First-principles data

V8C7 (P4332) by DFT (r2SCAN) (remark: metallic, and in good metals electrons carry most of the heat) -> bulk over shear modulus 1.38, longitudinal sound speed 9.49 km/s, transverse sound speed 5.76 km/s, mean sound speed 6.37 km/s, Debye temperature 894 K, minimum lattice thermal conductivity 2.6 W/(m K)
Ca₂NiIrZn (Imm2, no. 44) by DFT (r2SCAN) (remark: metallic, and in good metals electrons carry most of the heat) -> bulk over shear modulus 2.24, longitudinal sound speed 4.35 km/s, transverse sound speed 2.30 km/s, mean sound speed 2.57 km/s, Debye temperature 285 K, minimum lattice thermal conductivity 0.69 W/(m K)
MnSnO4 (I41md) by r2SCAN+U -> bulk over shear modulus 2.14, longitudinal sound speed 7.59 km/s, transverse sound speed 4.07 km/s, mean sound speed 4.55 km/s, Debye temperature 614 K, minimum lattice thermal conductivity 1.8 W/(m K)
La2RuRhB2N2 (P-4m2) by DFT (r2SCAN) (remark: metallic, and in good metals electrons carry most of the heat) -> bulk over shear modulus 2.61, longitudinal sound speed 5.81 km/s, transverse sound speed 2.93 km/s, mean sound speed 3.28 km/s, Debye temperature 405 K, minimum lattice thermal conductivity 1.1 W/(m K)
Sc₂AgSn₄ (I4/mmm, no. 139) by DFT (r2SCAN) (remark: metallic, and in good metals electrons carry most of the heat) -> bulk over shear modulus 2.35, longitudinal sound speed 4.03 km/s, transverse sound speed 2.10 km/s, mean sound speed 2.35 km/s, Debye temperature 243 K, minimum lattice thermal conductivity 0.55 W/(m K)
CsLaFeZr₆Cl₁₈ (P-31c, no. 163) by r2SCAN+rVV10 -> bulk over shear modulus 1.95, longitudinal sound speed 3.23 km/s, transverse sound speed 1.78 km/s, mean sound speed 1.98 km/s, Debye temperature 197 K, minimum lattice thermal conductivity 0.42 W/(m K)
βII-lithium manganese silicate by r2SCAN+U -> bulk over shear modulus 2.03, longitudinal sound speed 7.02 km/s, transverse sound speed 3.83 km/s, mean sound speed 4.27 km/s, Debye temperature 581 K, minimum lattice thermal conductivity 1.7 W/(m K)
C₂₀H₂₈CuN₁₀O₈ (P-1, no. 2) by r2SCAN+rVV10 -> bulk over shear modulus 2.75, longitudinal sound speed 3.89 km/s, transverse sound speed 1.92 km/s, mean sound speed 2.16 km/s, Debye temperature 310 K, minimum lattice thermal conductivity 1.0 W/(m K)
W3MoTe4Se4 (P-6m2) by r2SCAN+rVV10 -> bulk over shear modulus 1.32, longitudinal sound speed 3.23 km/s, transverse sound speed 1.99 km/s, mean sound speed 2.19 km/s, Debye temperature 230 K, minimum lattice thermal conductivity 0.50 W/(m K)
ScHf₂Zn₉ (R-3m, no. 166) by DFT (r2SCAN) (remark: metallic, and in good metals electrons carry most of the heat) -> bulk over shear modulus 1.82, longitudinal sound speed 4.69 km/s, transverse sound speed 2.64 km/s, mean sound speed 2.94 km/s, Debye temperature 348 K, minimum lattice thermal conductivity 0.88 W/(m K)
YSc₂ZrO (P4/mmm, no. 123) by DFT (r2SCAN) (remark: metallic, and in good metals electrons carry most of the heat) -> bulk over shear modulus 1.74, longitudinal sound speed 5.38 km/s, transverse sound speed 3.07 km/s, mean sound speed 3.41 km/s, Debye temperature 374 K, minimum lattice thermal conductivity 0.87 W/(m K)
Sr3Rh7Si2 (R-3m) by DFT (r2SCAN) (remark: metallic, and in good metals electrons carry most of the heat) -> bulk over shear modulus 2.38, longitudinal sound speed 4.78 km/s, transverse sound speed 2.48 km/s, mean sound speed 2.78 km/s, Debye temperature 315 K, minimum lattice thermal conductivity 0.79 W/(m K)
BaCrF₇ (P2₁/c, no. 14) by r2SCAN+U -> bulk over shear modulus 2.59, longitudinal sound speed 3.56 km/s, transverse sound speed 1.80 km/s, mean sound speed 2.01 km/s, Debye temperature 248 K, minimum lattice thermal conductivity 0.68 W/(m K)
Nb₅Pt₃O (P6₃/mcm, no. 193) by DFT (r2SCAN) (remark: metallic, and in good metals electrons carry most of the heat) -> bulk over shear modulus 3.45, longitudinal sound speed 5.20 km/s, transverse sound speed 2.38 km/s, mean sound speed 2.68 km/s, Debye temperature 320 K, minimum lattice thermal conductivity 0.89 W/(m K)
La6Ge2RuS14 (P3) by DFT (r2SCAN) -> bulk over shear modulus 1.87, longitudinal sound speed 4.76 km/s, transverse sound speed 2.66 km/s, mean sound speed 2.96 km/s, Debye temperature 308 K, minimum lattice thermal conductivity 0.68 W/(m K)
Y₄RuPt₃ (P4/mmm, no. 123) by DFT (r2SCAN) (remark: metallic, and in good metals electrons carry most of the heat) -> bulk over shear modulus 2.65, longitudinal sound speed 4.17 km/s, transverse sound speed 2.09 km/s, mean sound speed 2.35 km/s, Debye temperature 255 K, minimum lattice thermal conductivity 0.62 W/(m K)
VMo₂B₄ (Immm, no. 71) by DFT (r2SCAN) (remark: metallic, and in good metals electrons carry most of the heat) -> bulk over shear modulus 1.42, longitudinal sound speed 9.02 km/s, transverse sound speed 5.44 km/s, mean sound speed 6.01 km/s, Debye temperature 853 K, minimum lattice thermal conductivity 2.5 W/(m K)
Y₃Mg₃RhCuAg (P-6, no. 174) by DFT (r2SCAN) (remark: metallic, and in good metals electrons carry most of the heat) -> bulk over shear modulus 3.17, longitudinal sound speed 4.23 km/s, transverse sound speed 1.99 km/s, mean sound speed 2.24 km/s, Debye temperature 239 K, minimum lattice thermal conductivity 0.58 W/(m K)
Sm3MnAlS7 (P63) by DFT (r2SCAN) -> bulk over shear modulus 1.81, longitudinal sound speed 4.78 km/s, transverse sound speed 2.69 km/s, mean sound speed 2.99 km/s, Debye temperature 320 K, minimum lattice thermal conductivity 0.73 W/(m K)
La₃Pt₂Ge₄ (C2/m, no. 12) by DFT (r2SCAN) (remark: metallic, and in good metals electrons carry most of the heat) -> bulk over shear modulus 2.03, longitudinal sound speed 4.18 km/s, transverse sound speed 2.28 km/s, mean sound speed 2.54 km/s, Debye temperature 265 K, minimum lattice thermal conductivity 0.60 W/(m K)
Bi₂ScCrO₆ (P2₁/c, no. 14) by r2SCAN+U -> bulk over shear modulus 2.22, longitudinal sound speed 5.88 km/s, transverse sound speed 3.12 km/s, mean sound speed 3.48 km/s, Debye temperature 449 K, minimum lattice thermal conductivity 1.3 W/(m K)
W₂Co₃Si (P6₃/mmc, no. 194) by DFT (r2SCAN) (remark: metallic, and in good metals electrons carry most of the heat) -> bulk over shear modulus 1.81, longitudinal sound speed 6.39 km/s, transverse sound speed 3.61 km/s, mean sound speed 4.01 km/s, Debye temperature 524 K, minimum lattice thermal conductivity 1.5 W/(m K)
PdSe₂S₂ (P-1, no. 2) by DFT (r2SCAN) (remark: metallic, and in good metals electrons carry most of the heat) -> bulk over shear modulus 1.95, longitudinal sound speed 3.66 km/s, transverse sound speed 2.02 km/s, mean sound speed 2.25 km/s, Debye temperature 243 K, minimum lattice thermal conductivity 0.56 W/(m K)
BiInMoO₆ (P-31c, no. 163) by DFT (r2SCAN) -> bulk over shear modulus 2.38, longitudinal sound speed 5.45 km/s, transverse sound speed 2.83 km/s, mean sound speed 3.17 km/s, Debye temperature 395 K, minimum lattice thermal conductivity 1.1 W/(m K)